Ac2MgVO6 [R-3] by r2SCAN+U => average Bader charge of Mg 1.75 e, average Bader charge of Ac 2.27 e, average Bader charge of V 2.20 e, average Bader charge of O -1.42 e
In2Cr3O8 [C2/m] by r2SCAN+U => bulk modulus K 185 GPa
Ho₃Na₃S₈Sn [R-3m] by r2SCAN meta-GGA => enthalpy of formation -1.80 eV per atom
Sc6Cu2Sn [Immm] by r2SCAN meta-GGA => net magnetization 0.04 Bohr magnetons per atom
SrCuN [Pnma] by r2SCAN meta-GGA => n-type DOS effective mass 0.30 m_0, electron effective density of states (Nc) at 300 K 4e+18 cm^-3, E_CB2 − E_CB1 0.39 eV, effective hole mass 2.6 m_0, effective hole mass for density of states calculations 2.6 m_0, N_v at 300 K 1.1e+20 cm^-3
B₂Ba₃Pt₆Rh [R-3m] by r2SCAN meta-GGA => DOS at E_F 0.39 per eV per atom
Cl₇Cs₂Cu [I4/mmm] by r2SCAN+rVV10 => slope of E_g versus pressure -25.9 meV/GPa, theoretical derivative of the band gap with respect to ln V 0.48 eV, theoretical direct-gap volume deformation potential a_V 0.55 eV, B 18.6 GPa
AgBr₈Co₂K₃ [P-3m1] by r2SCAN+U+rVV10 => m_h* (ab plane) 1.2 m_0
I₅MnRb₂ [I4mm] by r2SCAN+U+rVV10 => n-type DOS effective mass 1.0 m_0, electron effective density of states (Nc) at 300 K 2.6e+19 cm^-3, separation between the lowest conduction band and the next one of the same spin 3.18 eV, opposite-spin CB edge relative to the overall CB minimum 2.77 eV, effective hole mass 0.31 m_0, effective hole mass for density of states calculations 1.1 m_0
Al₂Ba₃F₁₂ [Pnnm] by r2SCAN shifted to the HSE06 gap => n (E ∥ a, λ = 589 nm) 1.51, refractive index n_b at 589 nm 1.50, index of refraction along c at a wavelength of 589 nm 1.50
AgGa₂Sc₂ [P4/mbm] by r2SCAN meta-GGA => interband ε_2 at 3 eV 9.6, interband ε_2 at 5 eV 12
Cu₂GaInPd₂Zr₂ [P-4m2] by r2SCAN meta-GGA => ρλ figure of merit along the worst transport axis 20.4 ×10⁻¹⁶ Ω m²
C20H17N3O3 [P1] by r2SCAN+rVV10 shifted to the HSE06 gap => absorption threshold for vertical transitions at α = 1 μm⁻¹ 4.17 eV, theoretical onset energy in excess of the band gap E_g 0.02 eV, absorption threshold for vertical transitions at α = 10 μm⁻¹ 4.47 eV, α_direct at λ = 589 nm 0.00 per μm, ideal solar cell efficiency for a 0.5 μm thick absorber with direct absorption only 0.0 %
CsAcMo2O7 [P4/mmm] by HSE06 hybrid DFT => theoretical bandgap energy 1.80 eV
CaMn3Br8 [R-3m] by r2SCAN+U+rVV10 => abs(C_Q) for Mn 6.29 MHz, highest NQR transition frequency for Mn 1.71 MHz
Y3ScTe6 [R-3] by r2SCAN+rVV10 shifted to the HSE06 gap => theoretical onset energy in excess of the band gap E_g 0.05 eV, absorption threshold for vertical transitions at α = 10 μm⁻¹ 2.49 eV, α_direct at λ = 589 nm 0.00 per μm, ideal solar cell efficiency for a 0.5 μm thick absorber with direct absorption only 18.8 %
CaIn₆Pd [P4/mmm] by r2SCAN meta-GGA => DOS at E_F 0.32 per eV per atom
ZrNi4Pt [F-43m] by r2SCAN meta-GGA => atomic volume 12.7 Å^3/atom
O₆Pt₃Zn [Cmmm] by r2SCAN meta-GGA => c-axis hole effective mass 0.27 m_0, m_h* along b 29 m_0, hole eff. mass (a direction) 30 m_0
C₃H₃AgN₂ [Pbca] by r2SCAN+rVV10 shifted to the HSE06 gap => n (E ∥ a, λ = 589 nm) 2.04, refractive index n_b at 589 nm 1.86, index of refraction along c at a wavelength of 589 nm 2.00
SrPdPtAl5 [Imm2] by r2SCAN meta-GGA => DOS at E_F 0.29 per eV per atom
CeO₁₀U₄ [I4/mmm] by r2SCAN+U => site-resolved magnetic moment (Ce) 0.54 μ_B
Cr₃RbS₅ [C2/m] by HSE06 hybrid DFT => theoretical min. direct gap 2.39 eV
BiLa₅S₄ [I4/mmm] by r2SCAN+rVV10 => ρλ figure of merit along the worst transport axis 23.7 ×10⁻¹⁶ Ω m²